{"compound": "BaIrSiO6", "space_group": "P312, no. 149", "system": "+2% uniaxial deformation along [11-20], cell otherwise fixed", "method": "optB86b-vdW", "net spin moment [μB/atom]": 0.2}